F-terminated m-HfO₂(-111) (18.3 F nm⁻²), reaction Hf* + 4 F* + 2 NH3(g) → Hf vacancy + HfF4(NH3)2(g) at a top Hf atom (originally bonded to 6 F; already out on the surface, 6.3 Å from its lattice site), surface: rebuilt, cell area: 1.31 nm²; HSE06-D3(BJ)//r²SCAN+rVV10 (remark: not checked against measurements; the surface has many rebuilt forms, and lower ones may exist; the surface is metastable, as it has a lower form); energy change of the overall reaction per etched atom 0.56 eV
In on the P site near the interface of Al₂O₃ on In-terminated InP(001), 7.8 Å into the InP from interface 2, the lower cation-terminated (001) face of InP against Al2O3, at a site bonded to 4 In, Fermi level at the VBM of InP, against tetragonal In and black P; DFT-HSE06 (remark: one site in one model; a hybrid's energy for a metal is a doubtful reference; not checked against measurements); formation energy of the defect with charge q = +2 2.03 eV; formation energy of the defect with charge q = +1 2.39 eV; formation energy of the defect with charge q = 0 2.98 eV; formation energy of the defect with charge q = -1 3.92 eV; formation energy of the defect with charge q = -2 5.29 eV
TiC (Fm-3m), Os on Ti's site; RPBE on r²SCAN geometries (remark: not checked against measurements); dissolution energy of Os with elemental bulk Os and Ti as reference states 3.04 eV
vitreous Hf₂Si₂O₅N₂, reaction Si-O + HBr → Si-Br + H-O of one molecule with one Si-O bond, at one 1.6 Å bond picked for a low transition state and for a low product, with the attacked Si bonded to 3 O and 1 N, and the leaving O to 1 Si and 1 Hf at an angle of 137° to the bond; PBE0-D3(BJ) on r²SCAN+rVV10 geometries (remark: a learned potential made the glass; the highest of 2 saddles; the attacked bond doesn't fully break); computed transition-state band gap at Γ 4.96 eV
bare cubic TaN(100), distorted, surface Ta atom (bonded to 5 N, and to 2 C of the adsorbate; 0.6 Å below the adsorbate-free surface's top heavy atom) beside intact adsorbed MgCp2, coverage 0.65 per nm²; r²SCAN ΔSCF on r²SCAN+rVV10 geometries (remark: its lab check passed, but had no case like this; the thin slab distorts; the surface is metastable, as it has a lower form; partly dissociated, with a bond stretched by over 18%; the slab is probably too thin, so it may be 0.4 eV off; its calibration, in a metal, may not carry over); Ta 4f7/2 binding energy (referenced to the Fermi level, calibrated to one measured line) 23.94 eV
O vacancy near the interface of SiO2 on Si3N4 (model 2), z = 3.2 Å into a-SiO₂ (z = 0 at interface 1), bonding neighbors: 2 Si; DFT-r2SCAN (remark: one site in one model; shallow levels aren't counted); equilibrium charge state for EF = E_VBM of a-Si₃N₄ 0.00 e; q(EF = E_CBM), a-Si₃N₄ -1 e
Si₂Cl₆(ads) on Si-terminated t-MoSi₂(112) with preadsorbed Si (16.9 nm⁻²), simulation cell of 1.24 nm² in the surface plane; rev-vdW-DF2 (remark: the surface itself rearranges; the layer rearranges into a lower form than its reference; the layer has a lower arrangement that the search missed); q_Bader(ads) -0.10 e; adsorption-induced work function change 0.01 eV; highest unscaled harmonic adsorbate frequency ω_max 575 cm⁻¹
cubic tantalum(IV) carbide (Fm-3m), Cd on the Ta site; DFT-r2SCAN; q_Bader(Cd) 0.99 e; magnetic moment on the Cd atom 0 μB; relaxation volume ΔV_rel 4.6 Å3; minimum Cd-C distance 2.33 Å
hydroxylated (101) face of α-cristobalite SiO₂ with 4.9 OH nm⁻² present as single silanols, band of the bend of OH bonded to Si (the higher in wavenumber of 2 such; one mode per cell) at the reacting site after the step O-Ru(EtCp)* + N2H4 → O-Ru(NHNH2)* + EtCpH (earlier: Ru(EtCp)(dmpd) binds at O-H and loses dmpd as Hdmpd; dmpd = 2,4-dimethylpentadienyl), lateral cell size 1.6 nm²; r²SCAN+rVV10 (remark: such values missed their lab check in r2SCAN+rVV10; the product may have lower forms); harmonic frequency ω 1257 cm⁻¹; harmonic frequency with H replaced by D 900 cm⁻¹
amorphous oxide with a metal composition of In:Ga:Zn = 1:4:1, 13 non-hydroxyl O atoms (those within 4 Å of the defect) at interstitial H (charge +1; as a hydroxyl; nearest metals Ga at 2.4 Å, Zn at 2.5 Å, Ga at 3.1 Å, Ga at 3.2 Å and Ga at 3.3 Å); DFT-r2SCAN (remark: not checked against measurements; a learned potential made the glass; includes a lasting rearrangement of the glass; without the cell's charged background, about 0.2 eV higher per unit of positive charge); mean O 1s binding energy shift in the initial-state approximation, relative to the same atoms without the defect 0.12 eV
baddeleyite (zirconium(IV) oxide), pair made of Y on the Zr site and N on the O site, charge +4, at a 3-fold site of O, C1 symmetry, local vibrational mode: the 3rd highest of 3; RPBE at r²SCAN's lattice (remark: its lab check passed, but had no case like this; the structure may be metastable in r2SCAN); harmonic frequency ω 872 cm⁻¹
the reaction Ir(cod)(Cp)* → Ir(cyclo[CCH2CH2CHCHCH2CH2CH])(Cp)* + H* on Ir(111) precovered with 7.4 O per nm², 1.61 nm² cell, cod: 1,5-cyclooctadiene; harmonic transition-state theory on optB88-vdW//rev-vdW-DF2 (remark: the same calculation in rev-vdW-DF2 missed its lab check on clean surfaces' barriers; the barrier may be too high, as the path starts above the reactants' lowest state; any barrier to entering the layer is left out; may be too fast, as any rise to the separated fragments isn't counted); decadic logarithm of the reactive sticking coefficient at 300 °C in the absence of blocking by the layer -2.3
amorphous InGaZnO₄ surface carrying 6.9 × 10¹⁴ OH/cm², band of the bend of OH bonded to Ga (the lower in wavenumber of 2 such; one mode per cell) at the reacting site before the step O-H* + SiMe3(NMe2) → O-SiMe3* + HNMe2, lateral cell size 1.2 nm²; rev-vdW-DF2 (remark: such values missed their lab check in r2SCAN+rVV10; one small patch, and a learned potential made the glass); harmonic frequency ω 841 cm⁻¹
otherwise clean Ge(001)-2×1, reaction SiCl3* → SiCl2* + Cl* (decomposition of an adsorbed fragment; the group's Cl moves to a surface Ge atom that is two bonds from its site, and its Si atom bonds to a surface Ge atom that is two bonds from its site) at the two atoms of one dimer (Ge-SiCl3 and Ge-Cl), 2.56 nm² cell; transition-state theory on HSE06-D3(BJ)//r²SCAN+rVV10 (remark: r2SCAN+rVV10 missed its lab check on barriers; a state with two lone dangling bonds may have a lower, spin-polarized form; the saddle may be that of another motion; this method's largest rise lies between other states); base-10 logarithm of the barrier-crossing rate constant in s⁻¹ at 300 °C 2.4; base-10 logarithm of the barrier-crossing rate constant in s⁻¹ at 400 °C 4.0; base-10 logarithm of the barrier-crossing rate constant in s⁻¹ at 500 °C 5.2
N on O's site near the interface of amorphous Al2O3 on amorphous InGa3Zn2O8, 1.1 Å into the amorphous InGa3Zn2O8 from interface 1, at a site bonded to 2 Ga + 1 In; DFT-HSE06 (remark: one site in one model; the glass itself may hold the carrier; includes a wider rearrangement of the stack; not converged with the cell's size; this method missed its lab check); thermodynamic charge-state transition energy (+2/-1) measured from the valence band top of amorphous Al₂O₃ 1.90 eV; (+2/-1) charge transition level below the CBM of amorphous Al₂O₃ 3.54 eV
a-In-W-Zn-O (In:W:Zn = 3:1:2) containing an H_i defect; HISS + transition-state theory with r²SCAN prefactors (remark: a learned potential made the glass; the activation energy is too high, to judge by measurements on In-Ga-Zn oxides); SD over samples of the activation energy for defect diffusion (charge +1, 100–400 °C) 0.18 eV
reaction HCOOH* → HCO* + OH* on Ru(0001) precovered with 1.3 dmbd per nm², 1.59 nm² cell, dmbd: 2,3-dimethylbutadiene; harmonic transition-state theory on r²SCAN+rVV10//rev-vdW-DF2 (remark: the same calculation in rev-vdW-DF2 missed its lab check on clean surfaces' barriers; any barrier to entering the layer is left out); decadic logarithm of the reactive sticking coefficient at 300 °C in the absence of blocking by the layer 0.0
product complex of the gas-phase silylation Co(acac)2 + Si2H6 → Co(SiH3)(acac) + SiH3OC(CH3)(CHC(CH3)(O)), quartet; acac: acetylacetonate; PW6B95-D3(BJ)//ωB97X-D3(BJ) (remark: not checked against measurements); enthalpy relative to the separated reactants at 298 K 43.8 kJ/mol
amorphous gallium zinc oxide with an atomic Ga:Zn ratio of 1:2, Zn atom (bonded to 4 O; 2.54 Å from the defect) at interstitial H (charge +1; as a hydroxyl; nearest metals Ga at 2.5 Å, Zn at 2.5 Å, Zn at 2.8 Å, Ga at 3.0 Å and Zn at 3.3 Å); HSE06 on r²SCAN geometries (remark: such values missed their lab check; a learned potential made the glass; includes a lasting rearrangement of the glass); zinc-67 quadrupolar coupling C_Q -17.0 MHz
homogeneous gas reaction in which HfH₃(CH₃O) and BH₃ swap ligands to yield HfH₄ and BH₂OCH₃; ωB97X-D3(BJ); length of the reacting Hf–O bond in the first reactant 1.88 Å; Hf–O Mayer bond order in the first reactant (reacting bond) 1.14; Hirshfeld charge of Hf in the first reactant 0.73 e; r(B-H) for the reacting bond of reactant 2 1.20 Å; MBO of the reacting B–H bond in reactant 2 0.98; Hirshfeld partial charge on the B atom of the second reactant 0.18 e
the aqueous cleavage of the Si-O bond of Si(OSiH3)(OH)2-OSiH3 (a cluster model of SiO2) by acid hydrolysis with H3O⁺, no further explicit waters, etchant at 1 mol/L, associative path; r²SCAN-D4/SMD//B3LYP-D4 (remark: this method missed its lab check; with so few waters the barrier may be far off); Gibbs free energy of activation ΔG‡ at 25 °C for the greatest climb from the reactants or any previously reached minimum 84.0 kJ/mol; log10 of the reaction rate per bond in 1/s from the Eyring equation at 25 °C with 1 M etchant -1.9
a free-standing (111) film of 6 cation layers cut from polar orthorhombic (Pca21) HfO2, polar axis c, with 1 × (OH⁻ added on the positive face and H⁺ added on the negative face), doped with 2 N for O and 1 O vacancy per 45 Å² cell, dopants in the outermost cation layer at the polarization's negative face; r²SCAN+rVV10 (remark: not checked against measurements; includes a lasting rearrangement of the host; sensitive to the arrangement of H); doping-induced change in the vacuum level difference (positive polar surface minus negative polar surface) -0.33 eV
cleavage of the Ga–N bond by HF in water for the GaF₂(H₂O)-NHGa(OH)₂(H₂O) cluster model of GaN, 3 added explicit waters, c(etchant) = 1 mol/L, via initial addition of the new group to the metal; LC-ωPBE-D3(BJ)/SMD//B3LYP-D4 (remark: this method missed its lab check; includes the metal's uptake of water; the metal may hold too few waters; forms with a further bridge, which can be much lower, were left out); free energy of the pre-reaction complex with respect to the isolated reactants at 25 °C -10.6 kJ/mol; Gibbs energy of activation for TS1 measured from the separated reactants (Ga-F formation and H transfer, 25 °C) 5.9 kJ/mol; relative free energy of the pre-cleavage intermediate carrying a new non-aqua ligand on the metal (25 °C, sum of isolated reactants set to zero) -19.2 kJ/mol; free energy of the second transition state (Ga–N bond breaking and hydrogen transfer) with respect to the isolated reactants at 25 °C 48.9 kJ/mol; Gibbs energy ΔG of the post-reactive complex relative to the reactants at infinite separation (25 °C) -43.0 kJ/mol
amorphous In-Ga-Zn oxide (In:Ga:Zn = 1:1:2), O atom (neighbours Ga at 1.95 Å (which has 4 O), Zn at 2.05 Å (4 O), Ga at 2.14 Å (3 O), Ga at 2.19 Å (5 O); 2.92 Å from the defect) at an O vacancy (charge 0; the missing O was bonded to 2 Ga and 1 Zn; nearest metals Ga at 1.5 Å, Ga at 1.8 Å, Ga at 3.2 Å, Zn at 3.3 Å and Zn at 3.4 Å), 1 eV broadening, energy scale calibrated to ZnO's measured peak; r²SCAN with a full core hole (remark: not checked against measurements; a learned potential made the glass; includes a lasting rearrangement of the glass); O K-edge XAS peak cross-section (1st of 4 peaks) 1.59 Mb; O K-edge XAS peak cross-section (peak 2 of 4) 0.66 Mb; O K-edge XANES peak cross-section (peak 3 of 4) 0.46 Mb; O K-edge XAS intensity at the top of peak 4 of 4 (as a cross section) 0.40 Mb